Computed values

amorphous SiOCN with 11% H (modelled as Si40O40N18C10H14), reaction Si-N + H2S → Si-SH + H-N of one molecule with one Si-N bond, at one 1.74 Å bond picked for a low transition state, with the attacked Si bonded to 1 O, 1 N and 2 C, and the leaving N to 1 H and 2 Si at angles of 113° and 121° to the bond, at the transition state by r2SCAN+rVV10 (remark: the glass is a bond-switching model; the attacked bond doesn't fully break) -> Bader charge on Si at the site of attack 2.93 e, q<sub>Bader</sub>(leaving N) -1.81 e, q<sub>Bader</sub>(S of the molecule) -0.52 e, net Bader charge on the transferring H 0.46 e
an extra Ni atom in amorphous Y2Si2O7, charge +1, mean over cells by HSE06 on r2SCAN geometries (remark: not checked against measurements; a learned potential made the glass) -> barrier to diffuse 10 Å from its lowest-energy site 1.42 eV
β-Si3N4(0001) with 6.0 OH and 6.0 NH per nm², C atom (bonded to 2 H, C and Ga; one of 3 alike) of intact adsorbed GaEt3, coverage 0.67 per nm² by r2SCAN+rVV10 (remark: the surface is metastable, as it has a lower form) -> carbon–hydrogen bond length 1.10 angstrom, d(C–C) 1.53 angstrom, carbon–gallium bond length 1.99 angstrom, vertical position with respect to the top non-H surface atom prior to adsorption 2.5 angstrom
third intermediate in the aqueous cleavage of the Ge-N bond of GeF3-NH2 (a cluster model of the oxidised surface of a nitride of Ge) by HCl, 3 further explicit waters, etchant at 1 mol/L, its parts already together, associative path; at this point: adduct by B3LYP-D4/C-PCM -> Ge(central)–N(leaving) bond length 2.017 angstrom
hydroxylated α-cristobalite SiO<sub>2</sub>(101) (single silanols, 4.9 OH/nm²), reaction B-O-H* + Sn(NMe2)4 → B-O-Sn(NMe2)3* + HNMe2 (next cycle's ligand exchange; following O-H* + BCl3 → O-BCl2* + HCl and then O-BCl2* + H2O → O-BCl(OH)* + HCl and then O-BCl(OH)* + H2O → O-B(OH)2* + HCl; the grafted B is bonded to one O of the surface), in-plane supercell area of 1.63 nm² by HSE06-D3(BJ)//r2SCAN+rVV10 (remark: not checked against measurements) -> E(pre-reaction complex) − E(surface) − E(gas-phase reactant) -1.45 eV, energy of the separated products relative to the separated reactants -0.70 eV, final-state energy with the by-product desorbed, referenced to the isolated reactants (best site found) -1.16 eV, reaction energy ΔE from non-interacting reactants to adsorbed products, desorption not included -2.16 eV, energy required to desorb the gaseous product 1.46 eV
gas-phase protolysis Al(N(CH<sub>3</sub>)<sub>2</sub>)3 + PH<sub>3</sub> → Al(N(CH<sub>3</sub>)<sub>2</sub>)2(PH<sub>2</sub>) + HN(CH<sub>3</sub>)<sub>2</sub> by ωB97X-D3(BJ) -> R_Al–N (reacting bond in reactant 1) 1.78 angstrom, BO_Mayer(Al–N) of the reacting bond in reactant 1 1.11, net charge on the Al atom in reactant 1 by Hirshfeld partitioning 0.58 e, length of the reacting H–P bond in the second reactant 1.42 angstrom, MBO(H–P) for the reacting bond in the second reactant 0.98
the transition state for diffusion of O into the Si/Ti-terminated TiSi(210) surface, axes b < c < a, 1.0 O atoms/nm², between its most stable site up to 2.15 Å deep and that 2.15 to 4.3 Å deep by rev-vdW-DF2 -> Δz of O from the topmost clean-surface atoms (positive outward) -3.02 angstrom, r(O–nearest Si) 1.72 angstrom, r(O–nearest Ti) 1.93 angstrom, Bader net atomic charge Q(O) -1.49 e
cadmium(II) selenide (P6<sub>3</sub>mc), wurtzite-type, stretched along [2-1-10] with transverse and shear stresses relaxed to zero by r2SCAN -> lateral strain normal to both the tensile axis and [0001] at 1% elongation -0.5 %, lateral strain normal to both the tensile axis and [0001] at 2.5% elongation -1.2 %, lateral strain normal to both the tensile axis and [0001] at 5% elongation -2.6 %, lateral strain normal to both the tensile axis and [0001] at 7.5% elongation -4.1 %, lateral strain normal to both the tensile axis and [0001] at 10% elongation -5.6 %, lateral strain normal to both the tensile axis and [0001] at 12.5% elongation -7.2 %
amorphous HfO<sub>2</sub>/amorphous InGa<sub>3</sub>Zn<sub>2</sub>O<sub>8</sub> heterostructure, model's only O atom bonded to three Hf and one Ga in the amorphous HfO2 in a stack by PBEsol on HSE06 geometries (remark: atoms' shifts narrowly missed their lab check; one small model of the interface) -> oxygen 1s core-level binding-energy shift (initial state) from the average over the amorphous HfO<sub>2</sub> interior 0.72 eV
bare m-HfO<sub>2</sub>(-111) surface with HBr added (10.7 per nm²), recoil ejection of H3O from the surface, non-covalently held H<sub>3</sub>O, kicked as one body along the outward surface normal, O depth 1.57 Å from the topmost atom, 1.31 nm² cell, 0 K by RPBE on r2SCAN geometries (remark: not checked against measurements; it's an ion on the surface but leaves neutral, so this includes moving an electron) -> energy to remove a neutral H<sub>3</sub>O fragment to infinity without any relaxation 4.65 eV
the transition state of the gas-phase silylation IrCl3 + SiHCl3 → Ir(SiCl3)Cl2 + HCl, triplet path by ωB97X-D3(BJ) -> bond-breaking Ir···Cl distance 2.41 angstrom, Mayer bond order of the breaking Ir–Cl bond 0.70, bond-breaking H···Si distance 2.36 angstrom, Mayer bond order of the breaking H–Si bond 0.10, length of the developing iridium–silicon bond 2.30 angstrom, forming-bond Ir-Si Mayer BO 0.97
otherwise clean GaAs(110), reaction H* + H* → H2(g) (recombinative desorption) at two bonded surface atoms (Ga-H and Bi-H), 1.35 nm² cell by RPBE//r2SCAN+rVV10 (remark: r2SCAN+rVV10 missed its lab check on barriers) -> activation barrier 0.60 eV, reverse activation barrier measured from the adsorbed final state 1.31 eV
MgZn7Se8 (F-43m), Cr on Mg's site, an ordered alloy, in the growth that favours it most, with chemical potentials relative to the elements of 0 eV for Cr and -1.47 eV for Mg by r2SCAN with HSE06 band edges (remark: not checked against measurements) -> ΔE<sub>f</sub>(q = +2) with the Fermi energy at the VBM -0.35 eV, ΔE<sub>f</sub>(q = +1) with the Fermi energy at the VBM -0.16 eV, ΔE<sub>f</sub>(q = 0) with the Fermi energy at the VBM 0.78 eV, ΔE<sub>f</sub>(q = -1) with the Fermi energy at the VBM 2.97 eV, midgap formation energy 0.78 eV
gas-phase reaction Hf(N(CH3)2)3Cp + SiH(NH2)3 → HfH(N(CH3)2)3 + Si(NH2)3(cyclo[CHCHCHCHCH]), second reactant: a molecular model of a hydride on nitride; surface modeled: silicon nitride by transition-state theory with Eckart tunneling on PBE0-D3(BJ)//ωB97X-D3(BJ) (remark: not checked against measurements; another of the model's groups binds in the highest saddle, which may lie too low) -> log10 k<sub>HPL</sub> at 100 °C (k in cm³/molecule/s) -33.8, log10 k<sub>HPL</sub> at 200 °C (k in cm³/molecule/s) -30.3, log10 k<sub>HPL</sub> at 300 °C (k in cm³/molecule/s) -28.0, log10 k<sub>HPL</sub> at 400 °C (k in cm³/molecule/s) -26.3
gaseous GaH3(thf), name: trihydrido(tetrahydrofuran)gallium by binary-encounter-Bethe (BEB) theory on Hartree-Fock orbitals with an ωB97M-V threshold (remark: this method missed its lab check) -> peak electron-impact TICS 15.1 Å²
hafnium metal (P6<sub>3</sub>/mmc), Ge<sub>Hf</sub> by r2SCAN -> Ge magnetic moment 0 Bohr magnetons, relaxation volume -9.4 Å^3, minimum Ge-Hf distance 3.06 angstrom
amorphous In-Zn oxide (In:Zn = 1:3), O atom (neighbours Zn at 1.93 Å (which has 4 O), Zn at 2.03 Å (4 O), Zn at 2.11 Å (4 O), In at 2.15 Å (5 O); 2.37 Å from the defect) at an O vacancy with one H 3.5 Å away (charge -1; as H on metal; the missing O was bonded to 1 In and 3 Zn; the metals nearest to the vacant site are Zn at 1.5 Å, Zn at 2.0 Å, Zn at 2.1 Å, In at 2.1 Å and In at 3.5 Å) by HSE06 on r2SCAN geometries (remark: such values missed their lab check; a learned potential made the glass; it may ionize in a larger cell; metals trap two of the electrons, and in HSE06 such forms are almost never as stable as charge +1; the sign means little, as η is near 1) -> ¹⁷O quadrupolar coupling constant C_Q -2.82 MHz, asymmetry parameter η of the electric field gradient tensor 0.98
Ge (Fd-3m) with Ti on 0.781% of the Ge sites (3.4×10²⁰ cm⁻³), periodic array of neutral dopants, at the undoped r2SCAN lattice, no spin-orbit coupling, conduction band edge taken at L by r2SCAN (remark: not checked against measurements) -> energy shift of the top of the valence band on doping, with the cores of the host atoms lined up -0.075 eV, remaining spectral weight at the top of the valence band 92 %, Ti character of the VBM 4.3 %, change in CBM energy due to doping, with the host atom cores as reference 0.035 eV, Bloch spectral weight of the CB edge 93 %, projection of the CBM state onto Ti 0.2 %
reaction AlH3(N(CH3)3)* → AlH3* + N(CH3)3* on Al/Sc-terminated Al3Sc(111) precovered with 2.5 acac per nm², 2.03 nm² cell, acac: acetylacetonate by r2SCAN+rVV10//rev-vdW-DF2 (remark: the same calculation in rev-vdW-DF2 missed its lab check on clean surfaces' barriers; it may split as it lands; the barrier may be too high, as the path starts above the reactants' lowest state) -> energy barrier for the surface reaction from the adsorbed initial state 1.41 eV
amorphous Ga-Zn oxide (Ga:Zn = 2:1), Zn atom (neighbours O at 1.88, 1.90 and 1.92 Å; nearest metal Ga at 2.69 Å; 3.62 Å from the defect) at an O vacancy holding one H (charge 0; as H on metal; the missing O was bonded to 3 Ga; nearest metals Ga at 2.2 Å, Ga at 2.3 Å, Ga at 2.4 Å, Ga at 2.7 Å and Zn at 3.0 Å) by r2SCAN (remark: a learned potential made the glass; this form is never the stable one in HSE06) -> s-channel spin population in the atom's projector augmented-wave sphere 0.008 electrons, p-orbital spin population in the atom's PAW sphere 0.023 electrons, d-orbital spin population in the atom's PAW sphere 0.019 electrons
zincite (zinc monoxide), Cu<sub>Zn</sub>–N<sub>O</sub> complex, charge -1, spin 1/2, about C3v symmetry, nucleus: Zn with 1 N at 1.92 Å and 3 O at 2.01 to 2.03 Å, 3.09 Å from the atom with the most spin, mean of 3 alike by r2SCAN on HSE06 geometries (remark: the isotropic part lacks core polarization) -> isotropic part of the zinc-67 hyperfine coupling -7.08 MHz, ⁶⁷Zn dipolar hyperfine coupling T (A∥ = a<sub>iso</sub> + 2T) -1.28 MHz
Langmuir–Hinshelwood step HBr* + O* → OH* + Br* on Mo/Si-terminated tetragonal MoSi<sub>2</sub>(110) by rev-vdW-DF2 (remark: this method missed its lab check) -> activation barrier from reactants adsorbed at infinite separation 0.22 eV
Al vacancy close to the Si<sub>3</sub>N<sub>4</sub>/Al<sub>0.25</sub>Ga<sub>0.75</sub>N interface for the two polar orientations of Al<sub>0.25</sub>Ga<sub>0.75</sub>N, 5.8 Å into the Al0.25Ga0.75N from interface 1, the metal face, (0001), of Al0.25Ga0.75N against Si3N4, at a site bonded to 4 N, Fermi level at the VBM of Al0.25Ga0.75N, against fcc Al by r2SCAN (remark: one site in one model; not checked against measurements) -> ΔE<sub>f</sub>, charge state 0 9.38 eV, ΔE<sub>f</sub>, charge state -1 10.56 eV, ΔE<sub>f</sub>, charge state -2 11.73 eV
one Au atom adsorbed on the Al(111) slab with an applied equibiaxial tensile strain of 3% by transition-state theory on PBEsol with r2SCAN+rVV10's prefactor (remark: not checked against measurements; the prefactor is assumed, and may be tenfold off) -> per-path rate constant for adatom exchange with a surface atom at 25 °C 3.9e+06 s⁻¹, per-path rate constant for adatom exchange with a surface atom at 100 °C 5.2e+07 s⁻¹, per-path rate constant for adatom exchange with a surface atom at 250 °C 1e+09 s⁻¹, per-path rate constant for adatom exchange with a surface atom at 400 °C 5.1e+09 s⁻¹